Relaxed structures from a DFT study of Mo on Si's site at the C core of the basal 30° Shockley partial in SiC (P63mc)

They can include metastable forms and reference structures, such as a clean host or a free molecule. Learned potentials proposed many of the starting structures, and made any amorphous part.

The defect in the dipole's cell (C448MoSi447, charge -1, net moment 1 μB), relaxed in r2SCAN:
896
Lattice="19.1785 -20.1684 -0.681 18.2296 20.1684 0.7312 0 0 12.3107" pbc="T T T"
Mo 11.704 0.295 0.043
Si 20.819 -2.2 0.129
C 15.394 -0.334 0.072
C 17.266 -17.957 0.193
Si 20.833 -17.333 0.197
C 20.9 -5.354 0.24
Si 19.107 -4.73 0.227
C 19.056 -2.836 0.154
C 24.435 -2.8 0.183
Si 15.485 -2.223 0.186
Si 26.21 -2.137 0.195
C 15.55 -15.436 0.286
C 20.883 -15.441 0.251
Si 19.111 -14.81 0.261
C 19.139 -12.914 0.291
C 24.495 -12.919 0.315
Si 15.584 -12.289 0.324
Si 20.924 -12.289 0.292
C 15.593 -10.406 0.323
C 20.932 -10.398 0.302
Si 17.369 -9.773 0.302
Si 22.713 -9.761 0.323
C 17.363 -7.882 0.283
C 22.707 -7.86 0.317
Si 15.583 -7.263 0.298
Si 20.919 -7.244 0.283
C 15.564 -5.38 0.269
Si 13.781 -4.758 0.31
Si 24.475 -4.696 0.277
C 13.738 -2.87 0.27
C 13.805 -12.906 0.364
Si 26.285 -12.302 0.361
C 10.257 -10.393 0.428
C 26.286 -10.397 0.385
Si 12.037 -9.775 0.376
Si 28.07 -9.766 0.45
C 12.034 -7.895 0.357
Si 10.256 -7.28 0.417
Si 26.285 -7.21 0.391
C 10.253 -5.409 0.427
C 26.282 -5.298 0.358
C 28.067 -7.853 0.476
Si 8.474 -4.792 0.511
Si 29.896 -4.698 0.543
Si 10.238 -2.369 0.452
C 31.673 -5.35 0.597
C 8.469 -2.927 0.572
C 29.94 -2.801 0.603
C 10.176 -0.561 0.585
C 3.223 -2.842 0.671
Si 5.008 -2.217 0.658
Si 31.753 -2.192 0.69
C 5.084 -0.322 0.752
C 31.878 -0.297 0.838
Si 3.331 0.313 0.777
Si 8.592 0.276 0.77
Si 35.419 0.321 0.84
Si 30.142 0.344 0.91
C 3.422 2.205 0.876
Si 7.029 2.807 0.948
C 8.814 2.151 1.005
C 30.201 2.242 1.025
Si 33.737 2.845 0.962
C 7.075 4.702 0.999
Si 5.294 5.346 0.968
Si 28.479 2.971 1.142
Si 10.689 5.3 1.118
Si 32.016 5.373 1.07
C 10.687 7.217 1.122
C 28.489 4.826 1.163
Si 26.709 5.421 1.24
C 26.708 7.297 1.232
Si 12.471 7.854 1.202
Si 28.487 7.905 1.173
C 12.464 9.756 1.214
Si 24.927 10.401 1.229
C 24.93 12.281 1.226
Si 12.473 12.924 1.247
C 24.999 2.252 1.314
Si 12.513 2.778 1.334
C 12.494 4.69 1.252
C 23.183 4.753 1.32
Si 16.074 5.346 1.319
Si 21.404 5.373 1.339
C 16.052 7.245 1.278
C 21.384 7.265 1.307
Si 17.827 7.875 1.301
Si 23.154 7.898 1.284
C 17.818 9.765 1.291
C 23.15 9.777 1.267
Si 14.248 10.39 1.26
Si 19.597 10.4 1.292
C 14.253 12.292 1.281
C 19.604 12.293 1.302
Si 17.829 12.916 1.309
Si 23.161 12.912 1.272
C 17.853 14.805 1.342
C 23.177 14.795 1.305
Si 16.082 15.438 1.34
Si 21.414 15.434 1.341
Si 25.075 0.353 1.435
C 14.334 2.179 1.407
C 19.708 2.215 1.422
Si 17.916 2.834 1.419
Si 23.224 2.865 1.369
C 17.865 4.725 1.352
C 16.131 17.334 1.402
Si 17.922 17.964 1.42
C 23.346 -0.297 1.523
Si 19.809 0.319 1.528
C 17.999 19.859 1.499
C 18.064 -0.324 1.565
Si 14.461 0.277 1.599
C 19.927 -17.959 1.722
Si 18.164 -17.329 1.74
C 16.397 -2.851 1.725
C 21.734 -2.823 1.691
Si 18.151 -2.212 1.68
Si 23.503 -2.181 1.686
C 18.212 -15.44 1.794
Si 16.444 -14.806 1.824
Si 21.786 -14.812 1.8
C 21.814 -12.913 1.83
Si 18.25 -12.291 1.835
C 18.26 -10.404 1.839
Si 20.039 -9.768 1.838
C 14.701 -7.892 1.847
C 20.033 -7.873 1.823
Si 18.249 -7.255 1.815
C 18.229 -5.368 1.778
C 23.584 -5.334 1.818
Si 16.443 -4.743 1.79
Si 21.784 -4.718 1.773
C 27.208 -2.72 1.815
Si 12.849 -2.27 1.835
C 12.744 -0.412 1.78
C 16.47 -12.915 1.854
Si 12.923 -12.277 1.914
Si 23.603 -12.291 1.852
C 12.928 -10.402 1.906
C 23.608 -10.393 1.869
Si 14.705 -9.777 1.867
Si 25.393 -9.757 1.914
C 25.388 -7.845 1.92
Si 12.921 -7.278 1.885
Si 23.598 -7.229 1.86
C 12.91 -5.404 1.871
Si 27.192 -4.654 1.903
Si 9.365 -9.775 1.976
C 9.363 -7.901 1.963
Si 7.589 -7.279 2.029
Si 28.966 -7.223 2.033
Si 11.131 -4.795 1.967
C 11.103 -2.917 2.002
C 7.594 -5.409 2.058
C 28.976 -5.317 2.051
Si 5.837 -4.75 2.115
Si 7.644 -2.252 2.147
Si 29.052 -2.159 2.144
Si 32.582 -4.722 2.16
C 5.863 -2.859 2.181
C 32.632 -2.825 2.228
Si 2.35 -2.207 2.221
Si 34.431 -2.201 2.268
C 7.717 -0.355 2.288
C 2.419 -0.312 2.297
Si 0.666 0.319 2.318
Si 5.973 0.296 2.32
Si 27.636 0.55 2.347
C 34.517 -0.306 2.367
Si 32.761 0.329 2.403
Si 4.331 2.828 2.437
C 29.274 -0.293 2.455
C 6.102 2.188 2.456
C 32.843 2.219 2.496
C 4.384 4.721 2.491
Si 9.77 2.73 2.623
Si 31.091 2.861 2.566
C 9.787 4.652 2.627
C 31.123 4.749 2.615
Si 7.995 5.313 2.561
C 8.005 7.227 2.585
C 27.62 2.369 2.705
Si 29.369 5.418 2.694
C 29.376 7.294 2.704
Si 9.791 7.851 2.652
C 9.786 9.759 2.678
Si 11.569 10.394 2.743
Si 25.852 2.918 2.823
C 25.827 4.791 2.797
Si 13.392 5.328 2.791
Si 24.054 5.397 2.843
C 13.375 7.233 2.756
C 18.721 7.255 2.846
C 24.043 7.282 2.82
Si 15.153 7.865 2.806
Si 20.493 7.885 2.844
Si 25.817 7.904 2.777
C 15.144 9.76 2.804
C 20.486 9.771 2.829
C 25.815 9.777 2.76
Si 16.926 10.394 2.828
Si 22.263 10.404 2.811
C 11.569 12.302 2.771
C 16.932 12.292 2.843
C 22.269 12.292 2.814
Si 15.153 12.915 2.83
Si 20.497 12.916 2.841
C 11.598 2.122 2.875
C 22.359 2.23 2.926
Si 15.234 2.817 2.936
Si 20.578 2.847 2.947
C 15.19 4.711 2.858
C 20.528 4.736 2.889
Si 18.745 5.36 2.883
C 15.178 14.808 2.863
C 20.518 14.803 2.874
Si 18.751 15.437 2.89
C 18.795 17.331 2.949
C 26.056 -0.247 2.989
Si 22.45 0.335 3.042
C 17.04 2.204 2.966
C 15.431 -0.342 3.131
C 20.707 -0.312 3.086
Si 17.162 0.307 3.085
C 19.057 -2.837 3.232
Si 20.818 -2.2 3.208
C 17.266 -17.957 3.27
Si 20.829 -17.331 3.276
C 20.881 -15.44 3.329
Si 19.109 -14.809 3.339
C 15.575 -5.389 3.346
C 20.9 -5.355 3.319
Si 19.108 -4.731 3.305
C 13.768 -2.898 3.349
C 24.451 -2.787 3.259
Si 15.504 -2.23 3.259
Si 26.237 -2.117 3.279
Si 11.8 0.223 3.288
C 15.55 -15.435 3.363
C 13.805 -12.907 3.442
C 19.138 -12.914 3.369
C 24.497 -12.92 3.392
Si 15.584 -12.291 3.401
Si 20.923 -12.289 3.37
C 15.594 -10.409 3.4
C 20.931 -10.398 3.38
Si 17.371 -9.775 3.379
Si 22.713 -9.762 3.401
C 12.035 -7.903 3.435
C 17.368 -7.885 3.36
C 22.707 -7.862 3.395
Si 15.588 -7.269 3.376
Si 20.92 -7.245 3.361
C 26.284 -5.298 3.434
Si 13.794 -4.777 3.391
Si 24.481 -4.689 3.354
C 10.256 -10.394 3.507
C 26.287 -10.401 3.462
Si 12.037 -9.78 3.453
Si 28.07 -9.766 3.527
Si 10.252 -7.298 3.493
Si 26.286 -7.21 3.468
C 10.247 -5.437 3.505
C 28.067 -7.853 3.553
Si 8.479 -4.794 3.594
Si 29.894 -4.699 3.626
Si 10.238 -2.333 3.608
C 31.673 -5.35 3.675
C 8.474 -2.92 3.661
C 3.213 -2.844 3.747
C 29.936 -2.803 3.693
Si 4.991 -2.218 3.736
Si 31.748 -2.187 3.775
C 5.048 -0.324 3.825
C 31.859 -0.294 3.934
Si 3.309 0.314 3.852
Si 8.58 0.256 3.881
Si 35.42 0.321 3.916
Si 30.102 0.352 4.006
C 3.415 2.206 3.955
Si 7.029 2.802 4.03
Si 33.737 2.845 4.039
Si 5.296 5.345 4.045
C 8.805 2.138 4.092
C 30.204 2.24 4.11
C 7.077 4.698 4.078
Si 32.017 5.373 4.147
Si 7.11 7.862 4.119
C 10.216 -0.518 4.156
Si 28.474 2.927 4.229
C 28.485 4.802 4.245
Si 10.698 5.295 4.194
C 10.69 7.214 4.199
C 12.502 4.685 4.318
Si 26.711 5.415 4.318
C 26.708 7.293 4.31
Si 12.472 7.854 4.278
Si 28.486 7.905 4.251
C 12.464 9.756 4.291
C 23.149 9.776 4.344
Si 14.248 10.39 4.337
Si 24.926 10.399 4.308
C 24.928 12.279 4.306
Si 12.473 12.923 4.325
C 24.999 2.261 4.388
Si 12.534 2.784 4.406
Si 23.225 2.866 4.444
C 17.866 4.725 4.429
C 23.182 4.754 4.397
Si 16.076 5.346 4.396
Si 21.404 5.373 4.416
C 16.053 7.245 4.355
C 21.383 7.265 4.385
Si 17.827 7.875 4.378
Si 23.153 7.897 4.361
C 17.818 9.765 4.369
Si 19.597 10.399 4.37
C 14.253 12.292 4.359
C 19.604 12.293 4.379
Si 17.829 12.915 4.387
Si 23.159 12.91 4.351
C 17.853 14.805 4.419
C 23.172 14.791 4.382
Si 16.082 15.438 4.418
Si 21.41 15.432 4.419
Si 25.115 0.37 4.496
C 14.36 2.186 4.481
C 19.709 2.215 4.5
Si 17.918 2.834 4.496
C 16.131 17.333 4.479
Si 17.921 17.964 4.498
C 18.063 -0.322 4.647
C 23.367 -0.288 4.584
Si 14.545 0.287 4.65
Si 19.808 0.319 4.608
C 17.997 19.859 4.576
C 12.857 -0.378 4.749
C 19.924 -17.958 4.801
Si 18.162 -17.329 4.819
Si 21.786 -4.716 4.85
C 16.403 -2.851 4.806
C 21.738 -2.82 4.766
Si 18.155 -2.211 4.759
Si 23.508 -2.173 4.759
C 18.211 -15.44 4.873
Si 16.443 -14.806 4.903
Si 21.786 -14.81 4.878
C 16.469 -12.915 4.933
C 21.815 -12.912 4.907
Si 18.25 -12.291 4.913
Si 23.604 -12.293 4.93
C 18.26 -10.404 4.918
C 23.609 -10.395 4.947
Si 14.708 -9.782 4.945
Si 20.039 -9.769 4.916
C 14.709 -7.902 4.924
C 20.033 -7.873 4.902
Si 18.25 -7.255 4.893
Si 23.599 -7.23 4.936
C 12.932 -5.434 4.947
C 18.231 -5.369 4.856
C 23.585 -5.334 4.892
Si 16.445 -4.744 4.869
C 27.199 -2.73 4.896
Si 12.883 -2.273 4.883
Si 12.924 -12.277 4.992
C 12.93 -10.403 4.985
Si 25.393 -9.758 4.991
C 9.362 -7.902 5.045
C 25.389 -7.845 4.997
Si 12.931 -7.296 4.963
Si 11.158 -4.846 5.025
Si 27.19 -4.657 4.981
C 11.174 -3.019 5.03
Si 9.364 -9.776 5.056
Si 7.589 -7.277 5.107
Si 28.965 -7.224 5.111
C 7.591 -5.406 5.135
C 28.974 -5.32 5.129
Si 5.831 -4.753 5.192
Si 32.584 -4.723 5.237
Si 7.608 -2.247 5.22
Si 29.023 -2.148 5.223
C 5.843 -2.867 5.255
C 32.637 -2.828 5.304
Si 2.347 -2.207 5.301
Si 34.434 -2.201 5.345
C 7.613 -0.357 5.337
C 2.413 -0.312 5.379
C 34.526 -0.306 5.443
Si 0.662 0.319 5.399
Si 5.923 0.301 5.391
C 29.162 -0.263 5.516
Si 32.773 0.33 5.472
C 6.093 2.189 5.532
Si 4.328 2.831 5.515
C 32.846 2.22 5.574
Si 31.095 2.863 5.641
C 4.383 4.723 5.568
Si 8.002 5.308 5.638
Si 9.797 2.73 5.69
C 9.796 4.652 5.701
C 31.125 4.75 5.692
C 8.007 7.224 5.662
Si 9.792 7.85 5.728
C 27.591 2.372 5.778
Si 29.37 5.42 5.764
C 13.375 7.233 5.831
C 29.376 7.294 5.779
C 9.786 9.758 5.755
C 25.814 9.775 5.838
Si 11.569 10.394 5.82
C 11.569 12.302 5.849
C 10.251 -0.523 5.918
C 11.642 2.151 5.938
Si 25.837 2.929 5.898
C 15.192 4.714 5.936
C 25.821 4.797 5.877
Si 13.394 5.327 5.866
Si 24.05 5.4 5.921
C 18.721 7.255 5.924
C 24.041 7.283 5.898
Si 15.154 7.865 5.883
Si 20.493 7.884 5.922
Si 25.816 7.903 5.855
C 15.144 9.76 5.882
C 20.486 9.77 5.907
Si 16.926 10.394 5.905
Si 22.263 10.403 5.889
C 16.932 12.291 5.921
C 22.268 12.291 5.893
Si 15.154 12.915 5.908
Si 20.497 12.916 5.92
C 15.179 14.807 5.941
C 25.949 -0.284 6.045
C 17.045 2.205 6.046
C 22.363 2.23 6.004
Si 15.241 2.821 6.014
Si 20.58 2.847 6.025
C 20.529 4.736 5.967
Si 18.745 5.36 5.961
C 20.516 14.802 5.953
Si 18.75 15.437 5.969
C 18.792 17.331 6.028
Si 22.462 0.336 6.111
Si 27.591 0.554 6.141
C 15.43 -0.336 6.218
C 20.716 -0.311 6.162
Si 11.885 0.255 6.188
Si 17.164 0.308 6.171
C 17.265 -17.957 6.35
C 19.061 -2.836 6.311
C 24.434 -2.799 6.338
Si 15.506 -2.225 6.338
Si 20.822 -2.199 6.286
Si 20.828 -17.331 6.353
C 15.549 -15.436 6.442
C 20.881 -15.44 6.406
Si 19.11 -14.809 6.416
C 19.138 -12.914 6.447
Si 20.923 -12.289 6.447
C 17.367 -7.884 6.439
Si 20.92 -7.244 6.438
C 15.573 -5.384 6.424
C 20.901 -5.354 6.396
Si 19.109 -4.73 6.383
Si 24.475 -4.695 6.432
C 13.766 -2.879 6.421
Si 26.209 -2.137 6.351
C 13.804 -12.907 6.521
C 24.5 -12.925 6.47
Si 15.584 -12.291 6.481
C 15.594 -10.409 6.481
C 20.932 -10.398 6.458
C 26.287 -10.401 6.538
Si 12.037 -9.78 6.532
Si 17.37 -9.775 6.458
Si 22.714 -9.762 6.479
C 12.034 -7.903 6.513
C 22.708 -7.86 6.472
Si 15.587 -7.266 6.453
Si 26.285 -7.21 6.546
C 26.282 -5.298 6.513
Si 13.792 -4.766 6.465
Si 10.266 -2.325 6.51
C 10.256 -10.395 6.586
Si 28.07 -9.766 6.604
C 28.067 -7.853 6.631
Si 10.253 -7.292 6.574
C 10.251 -5.429 6.578
Si 8.485 -4.781 6.662
Si 29.896 -4.698 6.698
C 8.492 -2.904 6.71
C 31.674 -5.349 6.752
C 3.213 -2.845 6.827
C 29.94 -2.801 6.759
Si 4.991 -2.218 6.815
Si 31.754 -2.192 6.846
Si 8.675 0.229 6.807
C 5.039 -0.324 6.909
Si 3.307 0.315 6.936
C 31.879 -0.297 6.993
Si 35.418 0.321 6.997
C 3.413 2.206 7.033
Si 30.142 0.344 7.066
Si 7.049 2.782 7.099
Si 33.737 2.845 7.118
Si 5.302 5.338 7.122
C 8.846 2.112 7.151
C 30.201 2.242 7.181
C 7.087 4.686 7.153
Si 32.016 5.373 7.226
Si 7.111 7.861 7.196
Si 28.479 2.971 7.297
C 28.489 4.826 7.319
Si 10.698 5.298 7.273
C 10.69 7.217 7.276
Si 28.487 7.903 7.329
C 12.503 4.695 7.396
Si 26.709 5.42 7.396
C 16.053 7.247 7.433
C 26.707 7.296 7.388
Si 12.472 7.856 7.354
Si 23.153 7.897 7.439
C 12.464 9.757 7.367
C 17.818 9.766 7.446
C 23.149 9.776 7.423
Si 14.249 10.39 7.414
Si 19.597 10.399 7.448
Si 24.927 10.4 7.386
C 14.254 12.292 7.437
C 24.929 12.28 7.384
Si 12.473 12.924 7.402
Si 23.16 12.91 7.43
C 24.999 2.252 7.47
Si 12.537 2.796 7.481
Si 23.224 2.865 7.525
C 17.866 4.726 7.508
C 23.182 4.753 7.476
Si 16.076 5.348 7.475
Si 21.403 5.373 7.495
C 21.384 7.265 7.463
Si 17.827 7.875 7.456
C 19.604 12.293 7.458
Si 17.829 12.916 7.465
C 17.852 14.805 7.498
C 23.173 14.791 7.462
Si 16.082 15.438 7.496
Si 21.41 15.432 7.497
Si 25.075 0.353 7.591
C 14.356 2.192 7.557
C 19.71 2.216 7.579
Si 17.919 2.835 7.575
C 16.13 17.334 7.558
Si 17.921 17.964 7.578
C 18.069 -0.322 7.724
C 23.346 -0.297 7.68
Si 14.49 0.293 7.719
Si 19.812 0.32 7.686
C 17.996 19.859 7.659
C 21.734 -2.823 7.848
Si 18.155 -2.211 7.838
Si 23.503 -2.181 7.843
C 12.749 -0.355 7.775
C 19.926 -17.959 7.879
Si 18.164 -17.329 7.897
C 18.23 -5.367 7.934
Si 16.445 -4.742 7.946
Si 21.784 -4.718 7.929
C 16.402 -2.85 7.884
Si 12.849 -2.241 7.943
C 18.212 -15.44 7.95
Si 16.444 -14.806 7.98
Si 21.788 -14.813 7.954
C 16.47 -12.915 8.011
C 21.815 -12.914 7.984
Si 18.25 -12.291 7.991
Si 23.604 -12.293 8.006
C 18.26 -10.404 7.996
C 23.609 -10.394 8.023
Si 14.704 -9.776 8.022
Si 20.039 -9.768 7.994
C 14.701 -7.891 8.001
C 20.033 -7.873 7.979
Si 12.92 -7.276 8.038
Si 18.249 -7.254 7.971
Si 23.598 -7.229 8.015
C 12.91 -5.403 8.018
C 23.584 -5.334 7.973
C 27.208 -2.72 7.97
Si 12.923 -12.277 8.071
C 12.928 -10.401 8.064
Si 9.365 -9.773 8.134
Si 25.393 -9.758 8.067
C 9.363 -7.899 8.123
C 25.388 -7.845 8.074
Si 11.135 -4.775 8.089
Si 27.192 -4.654 8.058
C 11.113 -2.895 8.077
Si 7.592 -7.271 8.183
Si 28.966 -7.223 8.188
C 7.599 -5.398 8.209
C 28.976 -5.317 8.206
Si 5.84 -4.746 8.267
Si 32.582 -4.722 8.315
C 5.866 -2.859 8.325
Si 7.651 -2.238 8.286
Si 29.052 -2.159 8.299
C 32.631 -2.825 8.384
Si 2.35 -2.207 8.38
Si 34.431 -2.201 8.424
C 7.724 -0.353 8.361
Si 5.987 0.292 8.436
C 2.418 -0.312 8.462
C 34.517 -0.306 8.524
Si 0.666 0.319 8.479
Si 27.636 0.55 8.502
C 29.274 -0.293 8.61
Si 32.761 0.329 8.559
C 6.107 2.184 8.602
Si 4.337 2.825 8.587
C 4.386 4.719 8.644
C 32.843 2.219 8.652
Si 31.091 2.861 8.722
Si 8.001 5.309 8.714
C 8.006 7.226 8.74
Si 9.795 2.721 8.763
C 9.792 4.652 8.776
C 31.123 4.749 8.77
Si 9.791 7.853 8.805
C 9.786 9.76 8.832
C 27.62 2.369 8.86
Si 13.395 5.34 8.94
Si 29.369 5.418 8.85
C 13.376 7.241 8.908
C 29.376 7.293 8.86
Si 25.817 7.904 8.933
C 25.815 9.777 8.916
Si 11.569 10.394 8.898
C 11.57 12.302 8.926
C 11.637 2.167 9.008
Si 25.852 2.918 8.979
C 15.19 4.715 9.014
C 20.527 4.736 9.045
C 25.827 4.791 8.953
Si 18.744 5.36 9.04
Si 24.054 5.397 8.999
C 18.721 7.255 9.002
C 24.043 7.282 8.976
Si 15.154 7.868 8.961
Si 20.493 7.885 9
C 15.145 9.762 8.96
C 20.486 9.771 8.985
Si 16.926 10.395 8.983
Si 22.263 10.404 8.967
C 16.932 12.292 8.999
C 22.268 12.292 8.971
Si 15.153 12.916 8.986
Si 20.497 12.916 8.998
C 15.178 14.808 9.019
C 20.517 14.802 9.031
Si 18.751 15.437 9.047
C 26.056 -0.247 9.145
C 17.041 2.206 9.124
C 22.358 2.23 9.083
Si 15.237 2.82 9.093
Si 20.577 2.847 9.104
C 18.794 17.331 9.106
C 20.705 -0.312 9.245
Si 17.155 0.309 9.238
Si 22.448 0.335 9.199
C 15.415 -0.334 9.275
Si 11.811 0.265 9.282
C 17.266 -17.957 9.426
Si 20.834 -17.333 9.43
C 19.055 -2.835 9.392
C 24.451 -2.787 9.415
Si 15.491 -2.224 9.409
Si 20.817 -2.199 9.366
Si 26.238 -2.117 9.435
C 15.55 -15.436 9.519
C 20.884 -15.442 9.483
Si 19.111 -14.81 9.494
C 19.139 -12.914 9.524
C 24.496 -12.92 9.547
Si 20.924 -12.29 9.525
C 20.932 -10.398 9.535
Si 17.369 -9.773 9.535
C 17.364 -7.882 9.516
C 22.707 -7.861 9.55
Si 15.584 -7.263 9.53
Si 20.919 -7.244 9.517
C 15.568 -5.382 9.5
C 20.899 -5.354 9.475
Si 13.785 -4.762 9.534
Si 19.106 -4.729 9.462
Si 24.481 -4.689 9.509
C 13.748 -2.881 9.48
C 13.806 -12.906 9.598
Si 15.584 -12.289 9.558
C 15.593 -10.406 9.557
C 26.286 -10.398 9.615
Si 12.036 -9.774 9.609
Si 22.713 -9.762 9.556
C 12.034 -7.894 9.59
Si 10.255 -7.276 9.646
Si 26.286 -7.21 9.623
C 10.254 -5.407 9.649
C 26.284 -5.298 9.589
C 10.242 -0.459 9.599
C 10.257 -10.391 9.663
Si 28.07 -9.766 9.682
C 28.067 -7.852 9.708
Si 8.486 -4.769 9.742
Si 10.246 -2.251 9.655
C 31.673 -5.35 9.83
Si 29.894 -4.699 9.781
C 8.488 -2.898 9.799
C 29.936 -2.803 9.849
C 3.224 -2.842 9.902
Si 5.009 -2.217 9.887
Si 31.748 -2.187 9.931
Si 8.667 0.259 9.942
C 5.088 -0.323 9.975
Si 3.334 0.312 10.007
C 31.859 -0.294 10.09
Si 35.421 0.321 10.074
C 3.424 2.204 10.108
Si 30.102 0.352 10.161
C 8.813 2.15 10.228
Si 7.037 2.8 10.172
Si 33.738 2.845 10.195
C 7.076 4.7 10.229
Si 5.296 5.344 10.198
C 30.204 2.239 10.265
Si 10.69 5.307 10.346
Si 32.017 5.373 10.303
Si 7.107 7.866 10.271
Si 28.474 2.928 10.384
C 28.485 4.802 10.4
C 10.687 7.222 10.353
Si 12.471 7.855 10.434
Si 28.487 7.907 10.407
C 12.464 9.757 10.446
C 24.999 2.262 10.544
Si 12.53 2.828 10.531
C 12.502 4.716 10.468
Si 26.711 5.415 10.474
C 16.051 7.246 10.512
C 21.384 7.265 10.54
C 26.709 7.294 10.465
Si 17.826 7.875 10.534
Si 23.153 7.898 10.516
C 17.818 9.765 10.524
C 23.15 9.777 10.5
Si 14.249 10.391 10.492
Si 19.597 10.399 10.526
Si 24.927 10.402 10.462
C 14.253 12.292 10.515
C 19.604 12.293 10.536
C 24.93 12.282 10.459
Si 12.473 12.923 10.48
Si 17.829 12.916 10.543
Si 23.161 12.913 10.506
C 23.177 14.795 10.537
C 14.347 2.192 10.637
Si 23.224 2.866 10.6
C 17.863 4.725 10.586
C 23.182 4.754 10.553
Si 16.072 5.346 10.554
Si 21.404 5.373 10.572
C 17.853 14.805 10.576
Si 16.082 15.438 10.574
Si 21.415 15.435 10.574
C 16.132 17.333 10.635
C 23.366 -0.289 10.74
Si 25.114 0.37 10.651
C 19.705 2.215 10.658
Si 17.914 2.834 10.654
Si 17.923 17.964 10.655
C 17.999 19.859 10.735
C 12.832 -0.404 10.796
C 18.048 -0.321 10.805
Si 14.517 0.288 10.802
Si 19.799 0.319 10.765
C 21.738 -2.82 10.922
Si 18.144 -2.21 10.915
Si 23.508 -2.174 10.915
C 19.929 -17.96 10.956
Si 18.165 -17.33 10.974
C 18.213 -15.44 11.028
Si 21.788 -14.812 11.032
Si 18.247 -7.253 11.049
C 18.225 -5.366 11.012
C 23.585 -5.334 11.048
Si 16.437 -4.739 11.024
Si 21.786 -4.716 11.005
C 16.387 -2.846 10.962
Si 12.854 -2.262 11.023
Si 16.444 -14.807 11.058
C 16.469 -12.914 11.088
C 21.815 -12.913 11.062
Si 12.924 -12.275 11.147
Si 18.251 -12.291 11.068
Si 23.603 -12.291 11.084
C 12.928 -10.399 11.14
C 18.26 -10.403 11.073
C 23.609 -10.393 11.102
Si 14.705 -9.775 11.1
Si 20.038 -9.768 11.071
Si 25.393 -9.757 11.146
C 14.702 -7.891 11.079
C 20.031 -7.872 11.057
Si 12.923 -7.275 11.116
Si 23.599 -7.229 11.091
C 12.915 -5.403 11.098
Si 27.19 -4.657 11.136
C 27.199 -2.731 11.051
Si 9.367 -9.768 11.21
C 9.367 -7.891 11.198
C 25.389 -7.845 11.152
Si 11.138 -4.788 11.174
C 11.119 -2.928 11.182
Si 7.591 -7.273 11.258
Si 28.965 -7.224 11.266
C 7.597 -5.403 11.283
C 28.974 -5.32 11.284
Si 5.84 -4.746 11.345
Si 32.584 -4.723 11.392
C 5.866 -2.857 11.408
Si 7.646 -2.238 11.368
Si 29.023 -2.148 11.378
C 32.637 -2.828 11.459
Si 2.357 -2.207 11.455
Si 34.434 -2.201 11.5
C 2.432 -0.312 11.534
C 7.724 -0.345 11.484
Si 5.99 0.298 11.533
C 34.525 -0.307 11.598
Si 0.673 0.318 11.554
Si 32.773 0.33 11.628
C 29.162 -0.263 11.671
C 6.107 2.19 11.683
C 32.846 2.22 11.729
Si 4.337 2.827 11.667
C 4.385 4.721 11.722
Si 9.74 2.776 11.822
Si 31.095 2.863 11.796
C 31.125 4.75 11.847
Si 7.985 5.329 11.791
C 7.998 7.237 11.818
C 27.591 2.372 11.933
C 9.768 4.686 11.855
Si 29.371 5.421 11.919
C 29.377 7.295 11.934
Si 9.789 7.853 11.884
C 9.785 9.76 11.911
C 25.821 4.798 12.032
Si 13.388 5.328 12.027
C 13.373 7.234 11.991
Si 15.152 7.865 12.04
Si 25.818 7.906 12.01
C 15.144 9.76 12.037
C 25.817 9.779 11.993
Si 11.569 10.394 11.976
Si 22.263 10.405 12.044
C 11.569 12.302 12.004
C 22.269 12.293 12.048
C 11.573 2.303 12.054
Si 25.837 2.929 12.054
C 15.186 4.711 12.095
C 20.529 4.736 12.122
Si 18.745 5.36 12.117
Si 24.051 5.401 12.076
C 18.721 7.255 12.079
C 24.042 7.285 12.053
Si 20.493 7.885 12.077
C 20.487 9.771 12.063
Si 16.925 10.394 12.061
C 16.932 12.291 12.076
Si 15.154 12.915 12.064
Si 20.498 12.917 12.075
C 15.179 14.807 12.096
C 20.519 14.804 12.108
Si 18.752 15.438 12.124
C 25.95 -0.285 12.2
C 17.034 2.205 12.204
C 22.362 2.23 12.16
Si 15.227 2.816 12.173
Si 20.579 2.846 12.18
C 18.798 17.332 12.183
C 20.712 -0.312 12.316
Si 17.141 0.308 12.331
Si 22.459 0.335 12.266
Si 27.591 0.554 12.296
